Simulation summary

formula	space group	case	functional	remark	result
Ta	Im-3m, no. 229	H–vacancy complex, H in 5-fold Ta coordination	DFT-r2SCAN	-	nearest H–Ta separation 1.92 Å; H offset from the closest perfect-lattice Ta position (a vacancy) 1.46 Å
thiophene adsorbed on bare anatase TiO2(101)	-	coverage 0.86 per nm², intact	rev-vdW-DF2//r2SCAN+rVV10	not checked against measurements	E_ads (negative for stable adsorption) -0.56 eV
neutral loss of CO on electron ionization of gaseous RuF(CO)3 (products: RuF(CO)2⁺ + CO + 2 e⁻)	-	-	PBE0-D3(BJ)//ωB97X-D3(BJ)	not checked against measurements; a ground state's spin is unsure	thermodynamic threshold energy at 0 K 10.36 eV
the reaction CH3N(C)CH2* → CH3NC* + CH2* on Al/Co-terminated CoAl(110)	-	-	r2SCAN+rVV10//rev-vdW-DF2	not checked against measurements; the slab's lower magnetic state isn't used	energy of reaction with all species adsorbed separately -0.55 eV